Computed values

At the r2SCAN ΔSCF on r2SCAN+rVV10 geometries level, a surface Si atom (bonded to 3 N, and to O of the adsorbate; 1.3 Å below the adsorbate-free surface's top heavy atom) beside adsorbed atomic O on β-Si3N4(10-10) termination carrying 4.5 NH2 + 4.5 NH per nm² (surface concentration Γ = 0.76 nm⁻²) (remark: its lab check passed, but had no case like this; at best metastable, as a reacted form is lower; a bond of the surface opens) shows a Si 2p3/2 BE (vs. E_vac of the adsorbate-free surface, one-point calibration to experiment) of 105.88 eV, a XPS chemical shift of Si 2p3/2 from the substrate component of 0.31 eV, a Si 2p3/2 core-level shift excluding final-state screening, relative to the same line of the substrate of 0.10 eV and a relaxation contribution to the Si 2p3/2 chemical shift with respect to the substrate peak of 0.21 eV.

According to r2SCAN ΔSCF on r2SCAN+rVV10 geometries, a surface Si atom (bonded to 3 O and F, and to O of the adsorbate; 1.3 Å below the adsorbate-free surface's top heavy atom) beside intact adsorbed Hf(MeCp)2Me(OMe) on amorphous SiO2 bearing 4.1 fluorine atoms per square nanometer (surface concentration Γ = 0.69 nm⁻²) (remark: its lab check passed, but had no case like this; one small patch, and a learned potential made the glass; the surface is metastable, as it has a lower form; partly dissociated, with a bond stretched by over 18%) has a Si 2p3/2 BE (vs. E_vac of the adsorbate-free surface, one-point calibration to experiment) of 109.36 eV, a XPS chemical shift of Si 2p3/2 from the substrate component of -0.15 eV, a Si 2p3/2 core-level shift excluding final-state screening, relative to the same line of the substrate of 0.15 eV and a relaxation contribution to the Si 2p3/2 chemical shift with respect to the substrate peak of -0.30 eV.

According to r2SCAN ΔSCF on r2SCAN+rVV10 geometries, a surface Si atom (bonded to H and 3 Si; 1.3 Å below the adsorbate-free surface's top heavy atom) beside reacted acetylacetone (enol) (split into C5H7O2 (on Si) and H (on Si)) on clean Si(111) 2×2, adatom/rest-atom reconstructed (surface concentration Γ = 0.65 nm⁻²) (remark: the real surface's full reconstruction is left out; other products may be lower) has a Si 2p3/2 BE (vs. E_vac of the adsorbate-free surface, one-point calibration to experiment) of 104.09 eV, a XPS chemical shift of Si 2p3/2 from the substrate component of 0.01 eV, a Si 2p3/2 core-level shift excluding final-state screening, relative to the same line of the substrate of -0.19 eV and a relaxation contribution to the Si 2p3/2 chemical shift with respect to the substrate peak of 0.20 eV.